First-principles data

Within ωB97M-V//ωB97X-D3(BJ), the gas-phase dissociation WF6(thf)⁺ (in loosely held pieces) → WF6⁺ + THF (thf: tetrahydrofuran) (remark: not checked against measurements) is found to have an E_diss at 0 K of 4.80 eV.

the gas-phase dissociation CoCp(CO)(OH2)⁻ (in loosely held pieces) → Co(CO)(OH2) + Cp⁻ was studied in ωB97M-V//ωB97X-D3(BJ) (remark: not checked against measurements; spin-contaminated), where its E_diss at 0 K equals 2.22 eV.

the gas-phase dissociation MoO2Cl2(thf)⁺ (in loosely held pieces) → MoO2Cl2 + THF⁺ (thf: tetrahydrofuran) was studied in ωB97M-V//ωB97X-D3(BJ) (remark: not checked against measurements), where its E_diss at 0 K equals 0.43 eV.

the gas-phase dissociation SiMe3(hfac)⁻ → SiMe2(hfac)⁻ + CH3 (hfac: hexafluoroacetylacetonato) was studied in ωB97M-V//ωB97X-D3(BJ) (remark: not checked against measurements), where its E_diss at 0 K equals 1.43 eV.

the gas-phase dissociation W(CO)4(PMe3)⁻ → W(CO)3(PMe3)⁻ + CO was studied in ωB97M-V//ωB97X-D3(BJ) (remark: not checked against measurements), where its E_diss at 0 K equals 2.18 eV.

Within ωB97M-V//ωB97X-D3(BJ), the gas-phase dissociation CrO2(OEt)2⁺ → CrO(OEt)2 + O⁺ (remark: not checked against measurements; the double hybrid and the other functionals disagree; the ion is at best metastable) is found to have an E_diss at 0 K of 8.09 eV.

Within ωB97M-V//ωB97X-D3(BJ), the gas-phase dissociation As(NH2)(NHtBu)2⁺ → As(NH2)(NHtBu)⁺ + NHtBu (remark: not checked against measurements) is found to have an E_diss at 0 K of 1.29 eV.

Within ωB97M-V//ωB97X-D3(BJ), the gas-phase dissociation SbH2(NEt2)⁺ → SbH2 + NEt2⁺ (rearranged) (remark: not checked against measurements; the ion is at best metastable) is found to have an E_diss at 0 K of -0.33 eV.